DFT results

HSE06 on r2SCAN geometries predicts that the F-43m phase of GaAs with Mg-for-Ga substitution at 6.25% of the Ga positions (doping level 1.4×10²¹ cm⁻³) (non-SOC calculation, ordered array of neutral impurities, host at its undoped r2SCAN lattice constants) (remark: not checked against measurements) has a height of the L valley above the bottom of the conduction band in the pure host of 0.414 eV and a change with doping in the height of the L valley above the conduction band edge of -0.035 eV.
LAK on r2SCAN geometries gives GaAs (F-43m) with Ge on 3.7% of the Ga sites (8.1×10²⁰ cm⁻³) (periodic array of neutral dopants, at the undoped r2SCAN lattice, no spin-orbit coupling) (remark: not checked against measurements; its carriers are neither clearly free nor bound) a height of the L valley above the bottom of the conduction band in the pure host of 0.272 eV.
TASK on r2SCAN geometries predicts that the F-43m phase of SiGe with Al-for-Si substitution at 6.25% of the Si positions (doping level 1.5×10²¹ cm⁻³) (ordered alloy, periodic dopants in charge state q = 0, undoped lattice parameters from r2SCAN, w/o SOC) (remark: not checked against measurements) has a height of the L valley above the bottom of the conduction band in the pure host of 0.541 eV and a change with doping in the height of the L valley above the conduction band edge of 0.076 eV.
LAK on r2SCAN geometries gives SiGe (F-43m) with N replacing 3.12% of the Si atoms (7.3×10²⁰ cm⁻³) (ordered alloy, periodic dopants in charge state q = 0, undoped lattice parameters from r2SCAN, w/o SOC) (remark: not checked against measurements) a height of the L valley above the bottom of the conduction band in the pure host of 0.451 eV.
LAK on r2SCAN geometries predicts that SiGe (F-43m) with Sb replacing 3.7% of the Si atoms (8.7×10²⁰ cm⁻³) (ordered alloy, periodic dopants in charge state q = 0, undoped lattice parameters from r2SCAN, w/o SOC) (remark: not checked against measurements) has a height of the L valley above the bottom of the conduction band in the pure host of 0.451 eV and a change with doping in the height of the L valley above the conduction band edge of -0.006 eV.
LAK on r2SCAN geometries predicts that GaAs (F-43m) with Sn replacing 3.12% of the Ga atoms (6.9×10²⁰ cm⁻³) (non-SOC calculation, ordered array of neutral impurities, host at its undoped r2SCAN lattice constants) (remark: not checked against measurements) has a height of the L valley above the bottom of the conduction band in the pure host of 0.269 eV and a change with doping in the height of the L valley above the conduction band edge of 0.026 eV.
HSE06 on r2SCAN geometries predicts that SiGe (F-43m) with Sn on 1.56% of the Si sites (3.7×10²⁰ cm⁻³) (ordered alloy, periodic array of neutral dopants, at the undoped r2SCAN lattice, no spin-orbit coupling) (remark: not checked against measurements) has a height of the L valley above the bottom of the conduction band in the pure host of 0.427 eV and a change with doping in the height of the L valley above the conduction band edge of 0.000 eV.
TASK on r2SCAN geometries gives GaAs (F-43m) with S replacing 3.7% of the As atoms (8.1×10²⁰ cm⁻³) (non-SOC calculation, ordered array of neutral impurities, host at its undoped r2SCAN lattice constants) (remark: not checked against measurements) a height of the L valley above the bottom of the conduction band in the pure host of 0.337 eV and a change with doping in the height of the L valley above the conduction band edge of 0.112 eV.
TASK on r2SCAN geometries gives the F-43m phase of SiGe with Bi-for-Si substitution at 6.25% of the Si positions (doping level 1.5×10²¹ cm⁻³) (ordered alloy, periodic dopants in charge state q = 0, undoped lattice parameters from r2SCAN, w/o SOC) (remark: not checked against measurements) a height of the L valley above the bottom of the conduction band in the pure host of 0.541 eV.
HSE06 on r2SCAN geometries gives GaAs (F-43m) with O replacing 3.12% of the As atoms (6.9×10²⁰ cm⁻³) (non-SOC calculation, ordered array of neutral impurities, host at its undoped r2SCAN lattice constants) (remark: not checked against measurements; its carriers are neither clearly free nor bound) a height of the L valley above the bottom of the conduction band in the pure host of 0.411 eV.
LAK on r2SCAN geometries predicts that the F-43m phase of GaAs with C-for-As substitution at 6.25% of the As positions (doping level 1.4×10²¹ cm⁻³) (non-SOC calculation, ordered array of neutral impurities, host at its undoped r2SCAN lattice constants) (remark: not checked against measurements) has a height of the L valley above the bottom of the conduction band in the pure host of 0.276 eV and a change with doping in the height of the L valley above the conduction band edge of 0.218 eV.
LAK on r2SCAN geometries predicts that SiGe (F-43m) with Ga replacing 0.926% of the Ge atoms (2.2×10²⁰ cm⁻³) (ordered alloy, periodic dopants in charge state q = 0, undoped lattice parameters from r2SCAN, w/o SOC) (remark: not checked against measurements) has a height of the L valley above the bottom of the conduction band in the pure host of 0.451 eV and a change with doping in the height of the L valley above the conduction band edge of 0.002 eV.
r²SCAN gives SiGe (F-43m) with In replacing 3.7% of the Ge atoms (8.7×10²⁰ cm⁻³) (ordered alloy, periodic dopants in charge state q = 0, undoped lattice parameters from r2SCAN, w/o SOC) (remark: not checked against measurements) a height of the L valley above the bottom of the conduction band in the pure host of 0.421 eV and a change with doping in the height of the L valley above the conduction band edge of 0.003 eV.
HSE06 on r2SCAN geometries predicts that the F-43m phase of SiGe with In-for-Si substitution at 6.25% of the Si positions (doping level 1.5×10²¹ cm⁻³) (ordered alloy, periodic dopants in charge state q = 0, undoped lattice parameters from r2SCAN, w/o SOC) (remark: not checked against measurements) has a height of the L valley above the bottom of the conduction band in the pure host of 0.426 eV.
HSE06 on r2SCAN geometries predicts that the F-43m phase of SiGe with Pb-for-Si substitution at 6.25% of the Si positions (doping level 1.5×10²¹ cm⁻³) (ordered alloy, periodic dopants in charge state q = 0, undoped lattice parameters from r2SCAN, w/o SOC) (remark: not checked against measurements) has a height of the L valley above the bottom of the conduction band in the pure host of 0.426 eV and a change with doping in the height of the L valley above the conduction band edge of 0.006 eV.